First-principles data

Task: estimate the transition-state theory on rev-vdW-DF2//r2SCAN+rVV10 (no better than guessing on published processes) result for the initial uptake of tricarbonyl(trimethylenemethane)ruthenium after the inhibitor aniline (100 Pa; a layer with a one-molecule gap in each cell wherever it stays) on clean Co(0001) compared with amorphous SiO₂ with an OH density of 4.1 nm⁻² (at 10 Pa precursor) (remark: this method missed its lab check on sticking probabilities; first steps on ideal surfaces, not a film's selectivity; one patch of a glass that a learned potential made; the limits are for a further step that takes 1 s or no time; the reference surface relaxed to a lower form; the slab has a lower form; this approach missed its lab check on selectivity; uptake on Co(0001) is rough).
Answer: lower limit of log10 of the uptake rate on Co(0001) over that on SiO2 (250 °C) 7.9, lower limit of log10 of the uptake rate on Co(0001) over that on SiO2 (350 °C) 7.5, upper limit of log10 of the uptake rate on Co(0001) over that on SiO2 (250 °C) 10.3 and upper limit of log10 of the uptake rate on Co(0001) over that on SiO2 (350 °C) 11.6